Computed values

1. clean Co(0001), surface Co atom (bonded to 2 H and 9 Co; 0.1 Å above the adsorbate-free surface's top heavy atom) beside reacted AsH3 (split into As (on Co) and 3 × H (on Co)), adsorption density 1.19 nm⁻²: r2SCAN on r2SCAN+rVV10 geometries (remark: other products may be lower) Bader charge of Co (ground state) 0.14 e, Bader charge of Co (with the core hole, counting its charge) 0.01 e, local spin moment of Co (ground state) 1.74 μB, local spin moment of Co (with the core hole) 0.40 μB
2. bare CoSi2(111), ending in a Si-Co-Si trilayer, surface Co atom (bonded to 7 Si, and to S of the adsorbate; 0.3 Å below the adsorbate-free surface's top heavy atom) beside intact adsorbed H2S, coverage 0.91 per nm²: r2SCAN on r2SCAN+rVV10 geometries (remark: at best metastable, as a reacted form is lower) Bader charge of Co (ground state) -0.66 e, Bader charge of Co (with the core hole, counting its charge) -0.46 e
3. Co_i in amorphous GeSe2, net charge 0, mean of the cells: DFT-r2SCAN (remark: a learned potential made the glass; charge or spin leaves the guest in some cells; an electronic state is unsure) Bader charge of Co (at the transition state of migration) 0.62 e, net spin moment (at the transition state of migration) 2.3 μB, distance from Co to its nearest atom (at the transition state of migration) 2.32 Å, strain energy of the glass (at the transition state of migration) 1.45 eV
4. NbB2 (niobium diboride) in #191, vacancy-assisted cobalt migration, substitutional on the Nb site, paired with V_Nb: DFT-r2SCAN Bader charge of Co (at the transition state) 0.11 e, magnetic moment of Co (at the transition state) 0.0 μB, relaxation volume (at the transition state) -1.2 Å³, shortest Co-B distance (at the transition state) 2.03 Å, shortest Co-Nb distance (at the transition state) 2.59 Å
5. additional Co atom in F-doped silica glass (SiOF) with 7% F, net charge 0, mean of the cells: DFT-r2SCAN (remark: the glass is a bond-switching model) Bader charge of Co (at the transition state of migration) 0.31 e, net spin moment (at the transition state of migration) 2.3 μB, distance from Co to its nearest atom (at the transition state of migration) 2.15 Å, strain energy of the glass (at the transition state of migration) 0.95 eV
6. Ta2AlC in #194, vacancy-assisted cobalt migration, substitutional on the Al site, paired with V_Al: DFT-r2SCAN Bader charge of Co (at the transition state) -0.67 e, magnetic moment of Co (at the transition state) 1.78 μB, relaxation volume (at the transition state) -0.8 Å³, shortest Co-Al distance (at the transition state) 2.51 Å, shortest Co-Ta distance (at the transition state) 2.52 Å
7. Co_i in amorphous Si3N4, net charge +1, mean of the cells: DFT-r2SCAN (remark: a learned potential made the glass; the guest binds to a flaw of the glass in some cells) Bader charge of Co (at the start of migration) 0.73 e, net spin moment (at the start of migration) 2 μB, distance from Co to its nearest atom (at the start of migration) 1.96 Å, strain energy of the glass (at the start of migration) 0.91 eV
8. Ir(111) with a quarter monolayer of O adsorbed at fcc hollows in a (2×2) pattern, Co atom (in C10H10Co2O4; bonded to 3 C and Co, and to 4 Ir of the surface) of reacted dicobalt hexacarbonyl tert-butylacetylene (split into C10H10Co2O4 (on Ir), CO (on Ir and O) and CO2 (with O from the slab, with no bond to the surface)), adsorption density 0.98 nm⁻²: r2SCAN on r2SCAN+rVV10 geometries (remark: other products may be lower) Bader charge of Co (ground state) 0.52 e, Bader charge of Co (with the core hole, counting its charge) 0.35 e, adsorbate's gain of Bader electrons with the core hole (which overstates the charge transfer) 0.98
9. Ta2N (tantalum heminitride) in #162, cobalt incorporated on the tantalum sublattice: DFT-r2SCAN Bader charge of Co 0.28 e, magnetic moment of Co 1.88 μB, relaxation volume -3.2 Å³, shortest Co-N distance 2.08 Å
10. Al3Sc in Pm-3m, Co on Sc's site at the antiphase boundary on (111), with a shift of 1/2[1-10]: DFT-r2SCAN Bader charge of Co (on the site nearest the fault plane) -1.31 e, distance from Co to its nearest atom (on the site nearest the fault plane) 2.527 Å, Bader charge of Co (far from the fault) -2.21 e, distance from Co to its nearest atom (far from the fault) 2.404 Å, relaxation volume (far from the fault) -7.6 Å³
11. ZnTe in F-43m, Co on Zn's site at the coherent twin boundary on (111), a rotation twin, charge 0: DFT-r2SCAN Bader charge of Co (on the site nearest the fault plane) 0.60 e, distance from Co to its nearest atom (on the site nearest the fault plane) 2.604 Å, Bader charge of Co (far from the fault) 0.60 e, distance from Co to its nearest atom (far from the fault) 2.604 Å, relaxation volume (far from the fault) -3.7 Å³
12. bare RuAl(110), Co atom (bonded to 5 C and Co, and to 2 Al and Ru of the surface) of intact adsorbed dicobalt hexacarbonyl tert-butylacetylene, coverage 1.00 per nm²: r2SCAN on r2SCAN+rVV10 geometries (remark: at best metastable, as a reacted form is lower) Bader charge of Co (ground state) 0.30 e, Bader charge of Co (with the core hole, counting its charge) 0.24 e, adsorbate's gain of Bader electrons with the core hole (which overstates the charge transfer) 0.88